We ran DFT (PBEsol) on a (001) slab of MoSn2O6 [P4_2/mnm, tetragonal] (4.9 Å slab) (remark: doubtful) and found that its γ_surf is 1.29 J m⁻². We ran DFT (PBEsol) on a (110) slab of ScTi4Ir5 [P4/mmm, tetragonal] (8.3 Å slab) and found that its γ_surf is 2.36 J m⁻².